According to r2SCAN+rVV10 with HSE06 band edges, the ML SnS/Cd (0001) interface (remark: this method failed a lab check: a barrier's change between two contacts, against spectra) has an electron barrier of 0.753 eV and a hole barrier of 1.385 eV.
At the r2SCAN with HSE06 band edges level, AlGaN2 (10-10) covered by RhPb2 (remark: this method failed its lab check) shows an electron barrier of 2.22 eV and a hole barrier of 1.96 eV.
According to r2SCAN+rVV10, Pd20Te7 (11-20) grown on BaSe3 (100) (remark: this method failed a lab check: work of separation) has a work of separation of 1.15 J/m².
At the HSE06 + spin-orbit coupling level, InP0.25As0.75/Ga0.0625In0.9375As, coherently strained to (001)-oriented GaSb shows an electron barrier from the first layer into the second of -0.121 eV, a hole barrier from the first layer into the second of -0.074 eV, a calculated first layer's gap of 0.435 eV and a calculated second layer's gap of 0.241 eV.
According to r2SCAN with HSE06 band edges, CdTe (001) covered by NbRh3 (remark: this method failed its lab check) has an electron barrier of 0.45 eV and a hole barrier of 0.79 eV.
According to r2SCAN+rVV10, Ni (111) grown on RbNdS2 (0001) (remark: this method failed a lab check: work of separation) has a work of separation of 0.35 J/m².
According to r2SCAN+rVV10, Rh (001) on YAlO3 (100) (orthorhombic perovskite structure) (remark: this method failed a lab check: a work of adhesion's change between two substrates) has a work of separation of 1.66 J/m², a work of adhesion (at most twice the metal's surface energy) of 1.66 J/m² and a contact angle of 117 degrees.
According to r2SCAN+rVV10, Ru(0001) on HfC(110) (rock salt structure) has a spacing of 1.64 Å.
At the r²SCAN level, the ZrO2–crystalline AlTa interface, interfacial oxygen 2 nm⁻² (remark: a learned potential made the glass; this method failed its lab check) shows an effective work function of 3.816 eV.
According to r2SCAN+rVV10, AuSn (0001) grown on CuAu3 (111) has a work of separation of 1.83 J/m², a shortest distance across of 2.51 Å and a contact potential of -0.63 eV.
At the r2SCAN+rVV10 level, Ti3InN (111) grown on SrGeTeO6 (0001) shows a shortest distance across of 3.14 Å and an interface dipole of 1.29 eV.
At the r2SCAN+rVV10 level, TiN (001) on HfN (110) (rock salt structure) shows a work of separation of 2.62 J/m², a work of adhesion (at most twice the metal's surface energy) of 2.62 J/m² and a spacing of 2.13 Å.
At the r²SCAN level, LaZn4 on 4H-SiC(0001) shows an interface energy of 1.73 J/m².
According to r²SCAN, β-Ga2O3 (001) covered by PdSi has an interface energy of 0.77 J/m².
According to r2SCAN+rVV10, VS4 (010) grown on hexagonal BN (0001) has a work of separation of 0.24 J/m², a shortest distance across of 2.94 Å and an interface dipole of 0.19 eV.
According to r2SCAN+rVV10 with HSE06 band edges, Cmm2 V2MoO8(100) on P4/nmm LaCuOSe(101) has a valence offset (film less substrate) of -1.41 eV and a conduction offset (film less substrate) of -2.08 eV.
At the r2SCAN+rVV10 with HSE06 band edges level, a hexagonal C (0001)/Bi2Se3 (0001) Schottky contact (remark: this method failed a lab check: a barrier's change between two metals on one substrate) shows a hole barrier of 0.93 eV.
At the r2SCAN+rVV10 with HSE06 band edges level, the BeS (110)/Si (111) heterointerface shows a valence offset (film less substrate) of -2.15 eV and a conduction offset (film less substrate) of 0.81 eV.
At the r2SCAN+rVV10 with dielectric-dependent hybrid r2SCAN band edges level, the Ge (100)/MgSiAs2 (001) heterointerface, coincidence cell 2 (remark: this method missed its lab check) shows a valence offset (film less substrate) of 1.59 eV and a conduction offset (film less substrate) of 0.22 eV.
At the r2SCAN with HSE06 band edges level, VNi3 on Ge(001) (remark: this method failed its lab check) shows an electron barrier of 0.56 eV and a hole barrier of 0.09 eV.
According to r2SCAN+rVV10, P63/mmc Nb4AlC3(0001) on Fm-3m RbF(100) (remark: this method failed a lab check: work of separation) has a work of separation of 0.59 J/m².
According to r2SCAN with HSE06 band edges, LaCo5 on 4H-SiC(0001) (remark: this method failed its lab check) has an electron barrier of 1.12 eV and a hole barrier of 2.02 eV.
At the r2SCAN+rVV10 level, Au(111) on BaO-ended BaSnO3(001) (cubic perovskite structure) shows a spacing of 2.91 Å.
At the r²SCAN level, Tl on In2AsP(110) shows an interface energy of 0.50 J/m².
According to r2SCAN+rVV10, ZrH2 (101) grown on FeS2 (100) has a shortest distance across of 1.73 Å and an interface dipole of -0.78 eV.
According to r2SCAN+rVV10, LaBr3 (10-10) grown on Cs2HgO2 (101) has a work of separation of 0.57 J/m², a shortest distance across of 2.16 Å and an interface dipole of 2.90 eV.
At the r2SCAN+rVV10 with HSE06 band edges level, the Cu2CdSnTe4 (101)/cubic ZrO2 (111) heterointerface shows a valence offset (film less substrate) of 3.61 eV and a conduction offset (film less substrate) of -0.88 eV.
According to r2SCAN+rVV10, P-6m2 TaN(10-10) on I4/mmm Sr2TiO4(001) (remark: this method failed a lab check: work of separation) has a work of separation of 0.60 J/m².
According to r²SCAN, ZnO (10-10) covered by Pd3B has an interface energy of 1.18 J/m².
According to r²SCAN, H as an interstitial at the interface of Pd(001) on GaN(0001) (1.42×10¹⁴ per cm²) (remark: a lone dopant may differ; an idealized interface; this method failed its lab check on Si and Ge) has an energy relative to the main interface site (as an interstitial, in the interior of GaN) of 2.50 eV, an energy relative to the main interface site (as an interstitial, in the interface) of 0.00 eV and an energy relative to the main interface site (as an interstitial, in the interior of Pd) of 0.13 eV.
At the r²SCAN level, the Ge0.1Si0.9O2–4H-SiC interface (remark: a learned potential made the glass) shows an insulator density of 2.433 g/cm³ and an insulator's optical permittivity of 2.197.
At the r2SCAN+rVV10 with HSE06 band edges level, monolayer SnO on NbC(100) (remark: this method failed a lab check: a barrier's change between two contacts, against spectra) shows an electron barrier of 1.331 eV and a hole barrier of 2.658 eV.